r²SCAN+SOC gives a neutral Mo vacancy in TaVMoC2 (R3m) (35-atom cell) a DOS near E_F (about ±0.4 eV) of 0.507 states/eV per atom.